Simulation summary

| Formula | System | Theory | Remark | Removal energy at the easiest site found, with any ligands taken from the surface [eV] |
|---|---|---|---|---|
| H/GaAs(110) with 3.0 H atoms nm⁻² adsorbed on the originally clean surface | removal of one surface atom as GaH3(g), 1.35 nm^2 surface supercell | r2SCAN+rVV10 | not checked against measurements; an upper bound | 4.14 |
| initially bare Ir(111), after adsorbing 5.2 O per nm² | removal of one surface atom as Ir(g), 0.76 nm² cell | r2SCAN+rVV10 | not checked against measurements; an upper bound | 8.67 |
| Cl-covered Au(111) at a coverage of 4.6 Cl atoms/nm², starting from the clean surface | removal of one surface atom as AuCl3(g), 0.87 nm^2 surface supercell | r2SCAN+rVV10 | not checked against measurements; an upper bound | 4.81 |
| Br-adsorbed Si(111) (θ = 1.3 Br/nm², clean starting surface: 2×2 with adatoms and rest atoms) | removal of one surface atom as SiBr(g), 1.53 nm^2 surface supercell | rev-vdW-DF2//r2SCAN+rVV10 | not checked against measurements; an upper bound | 5.47 |
| F-covered Ru(10-10) at a coverage of 8.7 F atoms/nm², starting from the clean surface | removal of one surface atom as RuF4(g), 0.92 nm^2 surface supercell | RPBE//r2SCAN+rVV10 | not checked against measurements; an upper bound; its electronic state is in doubt; r2SCAN+rVV10's magnetism here may be an artefact | 4.89 |
| tetragonal SrTiO3(001) (TiO2 termination), clean at the outset, carrying 2.5 adsorbed HF per nm² | removal of one surface atom as H2O(g), 1.21 nm^2 surface supercell | rev-vdW-DF2//r2SCAN+rVV10 | not checked against measurements; a rebuilt layer, which a real surface needn't reach; an upper bound | 1.24 |
| Ge(100)-(2×1), with one Cl on each dimer atom, after adsorbing 3.1 O per nm² | removal of one surface atom as GeO(g), 1.28 nm² cell | RPBE//r2SCAN+rVV10 | not checked against measurements; a rebuilt layer, which a real surface needn't reach; an upper bound | 1.91 |
| slab of W(110) with preadsorbed O (0.50 ML, 2×1 pattern, threefold hollow positions) and 21.2 F atoms subsequently adsorbed per nm² | removal of one surface atom as WF5(g), 1.13 nm^2 surface supercell | rev-vdW-DF2//r2SCAN+rVV10 | not checked against measurements; a rebuilt layer, which a real surface needn't reach; an upper bound | 2.35 |
| AlN(0001) at θ(F) = 0.75 ML with respect to top-layer Al, with 4.0 × 10¹⁴ HF cm⁻² adsorbed | removal of one surface atom as AlF3(g), 1.00 nm^2 surface supercell | RPBE//r2SCAN+rVV10 | not checked against measurements; a rebuilt layer, which a real surface needn't reach; an upper bound; the polar slab has an unscreened field | 2.18 |
| GaN(10-10), with one OH on each top Ga and one H on each top N, after adsorbing 4.1 HF per nm² | removal of one surface atom as GaF3(g), 0.99 nm² cell | HSE06//r2SCAN+rVV10 | not checked against measurements; a rebuilt layer, which a real surface needn't reach; an upper bound | 5.42 |
| I/TiN(100) with 11.2 I atoms nm⁻² adsorbed on the originally clean surface | removal of one surface atom as TiI4(g), 0.71 nm^2 surface supercell | rev-vdW-DF2//r2SCAN+rVV10 | not checked against measurements; a rebuilt layer, which a real surface needn't reach; an upper bound | 0.00 |
| H-terminated 4H-SiC(000-1) (one H per top C atom) after adsorption of 12.2 H per nm² | removal of one surface atom as CH4(g), 0.98 nm^2 surface supercell | HSE06//r2SCAN+rVV10 | not checked against measurements; a rebuilt layer, which a real surface needn't reach; an upper bound; on the hexagonally stacked one of this polytype's two terraces | 3.50 |